Crystal  Case  Theory  Remark  Average metal–NH bond length of surface μ_3-NH [angstrom]  Mean Bader charge of surface μ_3-NH [e]  Average metal–NH2 bond length of surface μ_2-NH2 [angstrom]  Mean Bader charge of surface μ_2-NH2 [e]  Average metal–oxygen bond distance for surface O bonded to 3 cations [angstrom]  Average Bader charge of 3-fold coordinated surface O [e]
unsupported 8-cation-layer ZrO2 (112) slab cleaved from the tetragonal P42/nmc phase  indexed with a = 3.6 Å, b = 3.6 Å, c = 5.2 Å, 3 × (O → NH) per 37 Å² on each surface  r2SCAN+rVV10  not checked against measurements  2.28  -1.22  2.40  -0.68  2.14  -1.34